DFT results

When Al3GaSb2Bi2 (C2) is calculated with PBE, the average nearest-neighbor distance around Ga (CN = 4) is 2.743 Å and the average nearest-neighbor distance around Al (CN = 4) is 2.742 Å.
When monoclinic AlAs₂Ga₃PSb (Cm, no. 8) is calculated with PBEsol, the average nearest-neighbor distance around Ga (CN = 4) is 2.485 Å and the average nearest-neighbor distance around Al (CN = 4) is 2.464 Å.
We ran r²SCAN on monoclinic AsGa₂InP₂ (Cc, no. 9) and found that its average nearest-neighbor distance around Ga (CN = 4) is 2.399 Å and its average nearest-neighbor distance around In (CN = 4) is 2.575 Å.
When monoclinic ordered In₀.₅Ga₀.₅P (Cm, no. 8) is calculated with PBE, the average nearest-neighbor distance around Ga (CN = 4) is 2.397 Å and the average nearest-neighbor distance around In (CN = 4) is 2.569 Å.